reaction Ru(acac)3(g) + 57/2 O3(g) → Ru(s) + 9 CO2(g) + 6 CO(g) + 57/2 O2(g) + 21/2 H2O(g), acac: acetylacetonate by ωB97M(2) with measured sublimation enthalpies (remark: the same calculation in ωB97M-V missed its lab check) → enthalpy change of the reaction at 298 K -110.26 eV
reaction Ir(CH2CHCH2)3(g) + 6 HCHO(g) → Ir(s) + 9/2 C2H4(g) + 6 CO(g) + 9/2 H2(g) by ωB97M(2) with measured sublimation enthalpies (remark: the same calculation in ωB97M-V missed its lab check) → enthalpy change of the reaction at 298 K 0.70 eV
overall reaction MoO2Br2(g) + 3 CH3CH2OH(g) → Mo(s) + 3 CH3CHO(g) + 2 HBr(g) + 2 H2O(g) by ωB97M-V with measured sublimation enthalpies (remark: this method missed its lab check) → enthalpy change of the reaction at 298 K 1.13 eV
reaction Ir(Me-amd)(CO)2(g) + SiH3CH3(g) → IrSi(s) + 3/2 CH3CHNCH3(g) + 1/2 CH2NH(g) + 2 CO(g) + 3/2 H2(g), Me-amd: N,N'-dimethylacetamidinate by ωB97M(2) with measured sublimation enthalpies and rev-vdW-DF2's formation energy of the solid (remark: the same calculation in ωB97M-V missed its lab check) → enthalpy change of the reaction at 298 K 1.04 eV